{"compound": "Al1 Au1 Ti1", "space_group": "F-43m", "method": "MACE-MPA-0 (machine-learned potential)", "G_VRH [GPa]": 28.91, "isotropic Young's modulus in the Voigt–Reuss–Hill (VRH) scheme [GPa]": 79.61, "elastic stiffness c11 [GPa]": 137.2, "elastic stiffness c12 [GPa]": 92.87, "elastic stiffness c44 [GPa]": 34.53, "νH": 0.377}
{"compound": "Cs2AuI", "space_group": "P4/mmm", "method": "SevenNet-l3i5 (machine-learned potential)", "remark": "without LO-TO splitting", "top zone-centre optical mode [1/cm]": 62}
{"compound": "α-krypton difluoride", "space_group": "I4/mmm", "system": "P = 2 GPa", "method": "SevenNet-0+D3(BJ) (machine-learned potential)", "mean atomic volume [Å³ per atom]": 17.5}
{"compound": "Cd1 Hg1 S6 Zn4", "space_group": "P3m1", "method": "GGA-PBEsol", "lowest q = 0 optical phonon frequency ν_opt (minus sign if imaginary) [1/cm]": 24.38}
{"compound": "Cs4TlCl5", "space_group": "I4", "system": "+2.4% uniaxial strain along [100], other dimensions held", "method": "r2SCAN meta-GGA", "mean distance to the closest neighbouring atom [Å]": 3.312, "d_min(Tl–first shell) [Å]": 2.985, "maximum distance from Tl to its first-shell neighbors [Å]": 3.360}
{"compound": "GdSnS", "space_group": "P4/nmm", "method": "MACE-MPA-0 (machine-learned potential)", "lowest q = 0 optical phonon frequency ν_opt (minus sign if imaginary) [1/cm]": -55.00}
{"compound": "Ti2HgBr4", "space_group": "C2/m", "method": "DFT-LDA", "mean atomic volume [Å³ per atom]": 25.7}
{"compound": "Cl5 Cr1 K2 O1", "space_group": "Cm", "method": "r2SCAN meta-GGA", "remark": "doubtful", "electron effective mass [m₀]": 8.32}
{"compound": "Al2 O6 Zn3", "space_group": "R3m", "method": "RS-DDH", "computed band-gap energy [eV]": 4.46}
{"compound": "Al3 Hf2 Mn1 Ti1", "space_group": "P6mm", "system": "under uniaxial strain of +1% in the [11-20] direction", "method": "r²SCAN+rVV10", "remark": "doubtful", "net spin moment [μ_B/atom]": 0.31}
{"compound": "Sc2SeTe", "space_group": "R-3m", "method": "HSE06 hybrid DFT", "mean density of states in a window of roughly ±0.2 eV centred on EF [states/eV per atom]": 0.427, "mean magnitude of the group velocity on the Fermi surface [10⁵ m/s]": 3.892}
{"compound": "Ba2 La1 O6 Ru1", "space_group": "R-3", "system": "under uniaxial strain of -1% in the [0001] direction", "method": "mBJ", "remark": "not the ground state", "net spin moment [μ_B/atom]": 0.30}
{"compound": "Cd2 Ge1 O10 Si3", "space_group": "P-1", "method": "r2SCAN meta-GGA", "εs": 10.7}
{"compound": "Ga1 Li2 S4 Sc1", "space_group": "I-4", "method": "GGA-PBEsol", "remark": "doubtful", "harmonic mean of the directional hole effective masses [m₀]": 1.640}
{"compound": "Pt1 S3 Te1 V1", "space_group": "P3m1", "method": "rVV10", "remark": "without LO-TO splitting", "top zone-centre optical mode [1/cm]": 321}
{"compound": "YTlTeS", "space_group": "C2/m", "method": "GGA-PBEsol", "ΔEf [eV/atom]": -1.26}
{"compound": "HgSnCl6", "space_group": "R-3", "method": "optB88-vdW", "computed minimum direct band gap [eV]": 1.212}
{"compound": "Au2 In1 Sn1", "space_group": "Pm", "method": "HSE06 hybrid DFT", "remark": "doubtful: it includes the strain energy of another functional's geometry", "ΔEf [eV/atom]": -0.16}
{"compound": "F6 Pd1 Sr1", "space_group": "R-3m", "method": "mBEEF", "remark": "doubtful", "electron effective mass [m₀]": 2.26}
{"compound": "cristobalite-type germanium dioxide", "space_group": "P4₁2₁2", "system": "biaxial ε∥ = +3%, (110) plane", "method": "BLYP", "energy difference ΔE with respect to the unstrained lattice [meV/atom]": 3.168, "average in-plane normal stress (+ tensile, − compressive) [GPa]": 1.214}
{"compound": "Mg2 S3 Se1 Sn2", "space_group": "Pmm2", "method": "HISS+SOC", "computed band-gap energy [eV]": 0.82}
{"compound": "Ba1 Br1 Cl1 H1", "space_group": "Pm", "system": "biaxial ε∥ = +0.5%, (001) plane", "method": "GGA-PBEsol", "εs": 8.9}
{"compound": "C3 Mo1 Ti1 W1", "space_group": "P-6", "method": "BEEF-vdW", "ΔEf [eV/atom]": -0.11}
{"compound": "B1 Bi1 Ca3 O3", "space_group": "P6₃/mmc", "system": "lattice fixed to that of Ca₃BSbO₃", "method": "r2SCAN meta-GGA", "remark": "without LO-TO splitting", "top zone-centre optical mode [1/cm]": 1277}
{"compound": "ruthenium sesquisilicide", "space_group": "I4/mmm", "method": "GGA-PBEsol", "net spin moment [μ_B/atom]": 0.11}
{"compound": "Au2 Cd1 Zr3", "space_group": "P4/mmm", "system": "lattice fixed to that of Zr₃Au₂In", "method": "r2SCAN meta-GGA", "mean density of states in a window of roughly ±0.2 eV centred on EF [states/eV per atom]": 1.091, "isotropically averaged Drude plasma energy [eV]": 5.684, "bare in-plane plasma frequency ωp,ab [eV]": 5.949, "Drude plasma energy ħω_p along the c axis [eV]": 5.113, "orientation-averaged ρλ product [10⁻¹⁶ Ω m²]": 7.951, "ρ0λ within the basal plane [10⁻¹⁶ Ω m²]": 6.919}
{"compound": "Ga1 Ru1 Zn1", "space_group": "Cmcm", "method": "MACE-MPA-0 (machine-learned potential)", "remark": "without LO-TO splitting", "top zone-centre optical mode [1/cm]": 196}
{"compound": "In1 O3 Sn1", "space_group": "P-31m", "method": "r²SCAN+D3(BJ)", "ΔEf [eV/atom]": -1.61}
{"compound": "Al2 As3 B4 P1 Sb2", "space_group": "Cm", "method": "HSE06 hybrid DFT", "ΔEf [eV/atom]": -0.01}
{"compound": "Cu4 Rh1", "space_group": "I4/m", "method": "HSE12s", "mean density of states in a window of roughly ±0.4 eV centred on EF [states/eV per atom]": 0.269}
{"compound": "Li3 S3 Sc2 Te3 Y1", "space_group": "P31m", "method": "GGA-PBEsol", "harmonic mean of the directional hole effective masses [m₀]": 0.319, "G_VRH [GPa]": 14.37, "isotropic Young's modulus in the Voigt–Reuss–Hill (VRH) scheme [GPa]": 38.85, "highest zone-center phonon frequency of the computed cell [1/cm]": 388.7, "ΔE_mix vs. P3m1 LiYSTe and P3m1 LiScSTe [meV/atom]": 4.322, "νH": 0.352}
{"compound": "Al1 Mg2 Pd2", "space_group": "Immm", "method": "HSE06 hybrid DFT", "mean density of states in a window of roughly ±0.2 eV centred on EF [states/eV per atom]": 0.335, "G_VRH [GPa]": 30.07, "isotropic Young's modulus in the Voigt–Reuss–Hill (VRH) scheme [GPa]": 80.90, "νH": 0.345, "aggregate compressional wave velocity VP [km s⁻¹]": 4.817, "transverse wave speed cT in a polycrystalline solid [km s⁻¹]": 2.342}